* CH2NH* fragmentation step giving CH2* + NH* on an Ni(111) slab: rev-vdW-DF2 C-N distance in the transition state (breaking bond) 1.87 Å, magnitude of the transition state's imaginary frequency (rigid slab) 553 cm-1, net Bader charge on the adsorbate in the transition state -0.73 e, zero-point correction to the forward barrier -0.09 eV
* fragmentation of adsorbed CH2C(CH2)NCH into CH2C(CH2)N and CH adspecies on Si-terminated CoSi2(111): rev-vdW-DF2 C-N distance in the transition state (breaking bond) 2.07 Å, magnitude of the transition state's imaginary frequency (rigid slab) 214 cm-1, net Bader charge on the adsorbate in the transition state -2.75 e, zero-point correction to the forward barrier -0.09 eV
* the reaction CHNH* → CH* + NH* on Mo/Si-terminated tetragonal MoSi2(110): rev-vdW-DF2 C-N distance in the transition state (breaking bond) 1.98 Å, magnitude of the transition state's imaginary frequency (rigid slab) 558 cm-1, net Bader charge on the adsorbate in the transition state -2.08 e, zero-point correction to the forward barrier -0.11 eV
* elementary step CCN* + * → C2* + N* on Ir(211): rev-vdW-DF2 C-N distance in the transition state (breaking bond) 2.11 Å, magnitude of the transition state's imaginary frequency (rigid slab) 367 cm-1, net Bader charge on the adsorbate in the transition state -1.15 e, zero-point correction to the forward barrier -0.07 eV
* CH3N(C)CHCH2N(CH2)CH2* → CH3N(C)CHCH2* + CH2NCH2* on Al/Co-terminated CoAl(110): rev-vdW-DF2 C-N distance in the transition state (breaking bond) 1.87 Å, magnitude of the transition state's imaginary frequency (rigid slab) 450 cm-1, net Bader charge on the adsorbate in the transition state -1.47 e, zero-point correction to the forward barrier -0.07 eV
* the reaction CNH* → NH* + C* on Si-terminated ZrSi2(021) (axes c < a < b): rev-vdW-DF2 C-N distance in the transition state (breaking bond) 1.89 Å, magnitude of the transition state's imaginary frequency (rigid slab) 403 cm-1, net Bader charge on the adsorbate in the transition state -2.70 e, zero-point correction to the forward barrier -0.06 eV
* fragmentation of adsorbed CHNH into CH and NH adspecies on Si-terminated NbSi2(10-12): rev-vdW-DF2 C-N distance in the transition state (breaking bond) 2.10 Å, magnitude of the transition state's imaginary frequency (rigid slab) 460 cm-1, net Bader charge on the adsorbate in the transition state -2.06 e, zero-point correction to the forward barrier -0.10 eV
* elementary step CH2NH* + * → CH2* + NH* on tetragonal WSi2(112) with Si termination: rev-vdW-DF2 C-N distance in the transition state (breaking bond) 2.36 Å, magnitude of the transition state's imaginary frequency (rigid slab) 240 cm-1, net Bader charge on the adsorbate in the transition state -1.97 e, zero-point correction to the forward barrier -0.12 eV